Computed values

Within optB88-vdW//rev-vdW-DF2, the reaction Ru(CH2CHCHCH2)(PhEt)* → Ru(CH2CHCHCH2)* + PhEt* on Ru(0001) precovered with 7.5 CO per nm² (1.59 nm² cell, PhEt: ethylbenzene) (remark: the same calculation in rev-vdW-DF2 missed its lab check on clean surfaces' barriers) is found to have a transition-state level on the energy profile, with the gas-phase reactant as zero of -1.39 eV and a transition-state energy relative to that on the clean surface, both referenced to the gas phase of 1.76 eV. the reaction H2O* → OH* + H* on Ir(211) precovered with 1.6 hfac per nm² (1.82 nm² cell, hfac: hexafluoroacetylacetonate) was studied in optB88-vdW//rev-vdW-DF2 (remark: the same calculation in rev-vdW-DF2 missed its lab check on clean surfaces' barriers; any barrier to entering the layer is left out), where its transition-state level on the energy profile, with the gas-phase reactant as zero equals -0.13 eV. the reaction Mo((CH3)3CN)2Cl2* → Mo((CH3)3CN)2Cl* + Cl* on Mo(110) precovered with 5.7 CH3 per nm² (1.75 nm² cell) was studied in rev-vdW-DF2 (remark: this method missed its lab check on clean surfaces' barriers; the saddle has no imaginary mode on a rigid slab), where its transition-state level on the energy profile, with the gas-phase reactant as zero equals -2.25 eV. Within RPBE//rev-vdW-DF2, the reaction H2O2* → OOH* + H* on Rh(111) precovered with 3.0 PF3 per nm² (1.01 nm² cell) (remark: any barrier to entering the layer is left out; only an estimate, as no saddle converged; further bonds break past the saddle) is found to have a transition-state level on the energy profile, with the gas-phase reactant as zero of 0.68 eV.